{"formula": "(0001)-oriented β-Si3N4 with 6.0 NH2 and 6.0 NH surface species per nm²", "case": "band of the bend of NH bonded to two Si (mixed with the Si-N stretch of NH2 bonded to Si; the 3rd highest in wavenumber of 4 such; one mode per cell) at the reacting site after the step N-HfCl3* + NH3 → N-HfCl2(NH2)* + HCl (earlier: HfCl4 binds at N-H and loses Cl as HCl), cell area 1.5 nm²", "xc": "r2SCAN+rVV10", "remark": "not checked against measurements; the product may have lower forms", "infrared intensity (per cell, field normal to the surface) [km/mol]": 5.0}
{"formula": "amorphous In-Ga-Zn oxide (In:Ga:Zn = 4:2:3)", "case": "In atom (bonded to 5 O; 3.14 Å from the defect) at an O vacancy (charge 0; the missing O was bonded to 2 In and 1 Ga; nearest metals Ga at 1.6 Å, In at 1.8 Å, In at 1.9 Å, In at 3.1 Å and Ga at 3.3 Å)", "xc": "DFT-r2SCAN", "remark": "not checked against measurements; a learned potential made the glass; with the core hole its sign may differ", "initial-state In 1s binding-energy shift (relative to its element's mean in the defect-free film) [eV]": 0.21, "initial-state In 1s binding-energy shift (relative to the same atom without the defect) [eV]": 0.04}
{"formula": "ligand-exchange pathway from WOCl4 + Al(CH3)3 to WO(CH3)Cl3 + Al(CH3)2Cl in the gas phase", "xc": "transition-state theory with Eckart tunneling on PBE0-D3(BJ)//ωB97X-D3(BJ)", "remark": "not checked against measurements; overstated, as the saddle lies below the reactants", "log10 of the rate constant in cm³ molecule⁻¹ s⁻¹ (100 °C, high-pressure limit)": -11.5, "log10 of the rate constant in cm³ molecule⁻¹ s⁻¹ (200 °C, high-pressure limit)": -12.2, "log10 of the rate constant in cm³ molecule⁻¹ s⁻¹ (300 °C, high-pressure limit)": -12.7, "log10 of the rate constant in cm³ molecule⁻¹ s⁻¹ (400 °C, high-pressure limit)": -13.0}
{"formula": "InGaZnO4 in a low-density amorphous state at 5.24 g/cm³", "case": "In atom (neighbours O at 2.06, 2.12, 2.12, 2.13 and 2.21 Å; H at 2.14 Å; nearest metal Zn at 3.03 Å; 2.14 Å from the defect) at an O vacancy holding two H (charge +1; as two H on metals; the missing O was bonded to 2 In and 2 Zn; nearest metals In at 2.0 Å, In at 2.2 Å, Zn at 2.2 Å, Zn at 2.3 Å and Ga at 3.4 Å)", "xc": "HSE06 on r2SCAN geometries", "remark": "a learned potential made the glass; this form is never the stable one in HSE06", "net s spin on the atom (in its PAW sphere) [electrons]": -0.002, "net p spin on the atom (in its PAW sphere) [electrons]": -0.002, "net d spin on the atom (in its PAW sphere) [electrons]": 0.000}